Computed values

Within PBE+D3(BJ), Li4CaN2 [I41/amd] is found to have a calculated VBM–CBM gap of 1.41 eV.

Within DFT-PBE, BiAlO3 [C2/m] is found to have a crystal density of 7.254 g/cc, a mean nearest-neighbour distance of 1.980 angstrom, a unit cell dimension a of 12.33 angstrom, a lattice constant b of 3.123 angstrom, a c-axis length of 7.036 angstrom and a conventional unit cell angle β of 106.3 deg. In experiments on BiAlO3 (perovskite, R3c), the density is 8.201 g/cm³ (from unit-cell volume).